First-principles data

Calculations on a (010) slab of Ba$_5$ZnIn$_2$ (space group #55) (t$_{film}$ = 14.1 Å) with PBEsol yield a work function Φ of 2.14 eV. With LDA, we obtain for a (110) slab of Zr$_3$FeCu (space group #12) (t$_{film}$ = 9.1 Å) a work function Φ of 3.53 eV. With HISS, we obtain for the (010) surface of TiWNi2Si2 (space group P21/m) (5.4 Å film) a work function Φ of 4.98 eV. With r²SCAN+SOC, we obtain for the (100) surface of YIr2GaSi (space group P4/nmm) (10.2 Å film) a work function Φ of 4.21 eV. With r²SCAN+D4, we obtain for the (11-20) surface of BaMgAu2Al2 (space group P-3m1) (4.5 Å film) a work function Φ of 3.60 eV. Calculations on a (100) slab of HfRuPtSi$_2$ (space group #119) (t$_{film}$ = 5.9 Å) with r2SCAN yield a work function Φ of 4.72 eV. Calculations on a (100) slab of W$_2$IrRh (space group #139) (t$_{film}$ = 9.7 Å) with r2SCAN yield a work function Φ of 4.64 eV. Calculations on a (11-20) slab of PtB (space group #164) (t$_{film}$ = 9.2 Å) with r²SCAN+SOC yield a work function Φ of 5.17 eV. Calculations on a (11-20) slab of V$_2$AlC (space group #160) (t$_{film}$ = 4.3 Å) with HSE06 yield a work function Φ of 4.10 eV. With r2SCAN, we obtain for a (010) slab of Sr$_2$CaAu (space group #62) (t$_{film}$ = 10.3 Å) a work function Φ of 2.58 eV. With rev-vdW-DF2, we obtain for a free-standing 2D crystal of HfSe$_5$ (space group #63) (2 ML) (remark: doubtful) a work function Φ of 5.19 eV. With HSE06, we obtain for a (001) slab of TiTa (space group #129) (t$_{film}$ = 12.9 Å) a work function Φ of 3.26 eV. Calculations on the (100) surface of Hf2TaNbGe2 (space group Immm) (7.6 Å film) with HSE06 yield a work function Φ of 4.09 eV. With BEEF-vdW, we obtain for a (110) slab of Ta$_2$WMo$_3$N$_4$ (space group #99) (t$_{film}$ = 8.5 Å) a work function Φ of 3.97 eV. Calculations on a (111) slab of YbIn$_3$ (space group #221) (t$_{film}$ = 5.3 Å) with MVS yield a work function Φ of 3.59 eV. With HSEsol, we obtain for a (001) film of Ta2W (about 10 Å thick, with Nb for the outermost Ta) a work function Φ of 3.87 eV. Calculations on the (10-11) surface of V7Fe6 (space group R-3m) (4.0 Å film) with r2SCAN (remark: doubtful) yield a work function Φ of 3.97 eV. With PBEsol, we obtain for the Heusler DyPd2Sn (110) surface (9.5 Å film) a work function Φ of 3.21 eV. Calculations on a (110) slab of SrMgLaIn (space group #216) (t$_{film}$ = 8.4 Å) with r2SCAN yield a work function Φ of 3.30 eV. With LDA, we obtain for the (101) surface of BaScSi (space group P4/nmm) (8.0 Å film) a work function Φ of 3.59 eV. Calculations on a (100) film of MgPt2In (about 8 Å thick ({110} on the underlying tetragonal axes)) with vdW-DF2 yield a work function Φ of 4.09 eV. Calculations on a (100) slab of FePtCu$_2$ (space group #119) (t$_{film}$ = 7.4 Å) with vdW-DF-C09 yield a work function Φ of 4.79 eV. Calculations on a (10-10) slab of Sc$_3$PtGa$_5$ (space group #189) (t$_{film}$ = 5.7 Å) with HSEsol yield a work function Φ of 4.01 eV. Calculations on a (001) slab of Ti$_3$Ni (space group #63) (t$_{film}$ = 6.1 Å) with HSE12s yield a work function Φ of 3.98 eV.